Compound; Symmetry; System; Method; Result
TiMo2Co; Imm2, no. 44; ↑↑↓↓; LDA; magnetization M 0.0 μ_B/atom
AlCoSe3; Cmc21, no. 36; -; PBEsol; E_form -0.5 eV atom⁻¹
HfTa2VC3; R3m, no. 160; -; BEEF-vdW; V/N 12 Å³ per atom
CoNi3; I4/mmm, no. 139; -; r2SCAN; E_form 0.0 eV atom⁻¹